Calculated properties

iridium monosilicide (IrSi) [Pnma, #62], Mg impurity, element-rich limits at μ_i = μ_i(pure element) or where a vacancy formation energy reaches zero, other compounds neglected by RPBE on r²SCAN geometries (remark: the same calculation in r2SCAN missed its lab check; this route is in doubt) → equilibrium activation energy of diffusion by Si vacancies, from its most stable site (Ir-rich) 2.81 eV, equilibrium activation energy of diffusion by Si vacancies, from its most stable site (Si-rich) 6.29 eV
niobium disilicide (NbSi₂) [P6₂22, #180], Bi impurity, element-rich limits at μ_i = μ_i(pure element) or where a vacancy formation energy reaches zero, other compounds neglected by optB86b-vdW on r²SCAN geometries (remark: the same calculation in r2SCAN missed its lab check) → equilibrium activation energy of diffusion by Si vacancies, from its most stable site (Nb-rich) 2.03 eV, equilibrium activation energy of diffusion by Si vacancies, from its most stable site (Si-rich) 2.83 eV
ruthenium monosilicide (RuSi) [Pm3̄m, #221], Pt impurity, element-rich limits at μ_i = μ_i(pure element) or where a vacancy formation energy reaches zero, other compounds neglected by PBEsol on r²SCAN geometries (remark: the same calculation in r2SCAN missed its lab check; this route is in doubt) → equilibrium activation energy of diffusion by Si vacancies, from its most stable site (Ru-rich) 3.46 eV, equilibrium activation energy of diffusion by Si vacancies, from its most stable site (Si-rich) 6.22 eV
MoSi2 [I4/mmm], dissolved Ca, rich limits set by the pure elements or spontaneous vacancies, ignoring other compounds by optB86b-vdW on r²SCAN geometries (remark: the same calculation in r2SCAN missed its lab check; may not be converged with the cell's size; this route is in doubt) → equilibrium activation energy of diffusion by Si vacancies, from its most stable site (Mo-rich) 1.90 eV, equilibrium activation energy of diffusion by Si vacancies, from its most stable site (Si-rich) 3.07 eV
rhodium silicide (RhSi) [Pnma, #62], Na impurity, element-rich limits at μ_i = μ_i(pure element) or where a vacancy formation energy reaches zero, other compounds neglected by PBEsol on r²SCAN geometries (remark: the same calculation in r2SCAN missed its lab check; this route is in doubt) → equilibrium activation energy of diffusion by Si vacancies, from its most stable site (Rh-rich) 2.20 eV, equilibrium activation energy of diffusion by Si vacancies, from its most stable site (Si-rich) 5.57 eV
titanium disilicide (TiSi₂) [Cmcm, #63], Co impurity, element-rich limits at μ_i = μ_i(pure element) or where a vacancy formation energy reaches zero, other compounds neglected by optB86b-vdW on r²SCAN geometries (remark: the same calculation in r2SCAN missed its lab check) → equilibrium activation energy of diffusion by Si vacancies, from its most stable site (Ti-rich) 1.37 eV, equilibrium activation energy of diffusion by Si vacancies, from its most stable site (Si-rich) 2.38 eV
cobalt disilicide (CoSi₂) [Fm3̄m, #225], Ga impurity, element-rich limits at μ_i = μ_i(pure element) or where a vacancy formation energy reaches zero, other compounds neglected by PBEsol on r²SCAN geometries (remark: the same calculation in r2SCAN missed its lab check; this route is in doubt) → equilibrium activation energy of diffusion by Si vacancies, from its most stable site (Co-rich) 3.23 eV, equilibrium activation energy of diffusion by Si vacancies, from its most stable site (Si-rich) 4.34 eV
WSi2 [I4/mmm], dissolved Bi, rich limits set by the pure elements or spontaneous vacancies, ignoring other compounds by optB86b-vdW on r²SCAN geometries (remark: the same calculation in r2SCAN missed its lab check; may not be converged with the cell's size; this route is in doubt) → equilibrium activation energy of diffusion by Si vacancies, from its most stable site (W-rich) 1.33 eV, equilibrium activation energy of diffusion by Si vacancies, from its most stable site (Si-rich) 1.79 eV
nickel disilicide (NiSi₂) [Fm3̄m, #225], Zn impurity, element-rich limits at μ_i = μ_i(pure element) or where a vacancy formation energy reaches zero, other compounds neglected by optB86b-vdW on r²SCAN geometries (remark: the same calculation in r2SCAN missed its lab check; this route is in doubt) → equilibrium activation energy of diffusion by Si vacancies, from its most stable site (Ni-rich) 1.46 eV, equilibrium activation energy of diffusion by Si vacancies, from its most stable site (Si-rich) 1.95 eV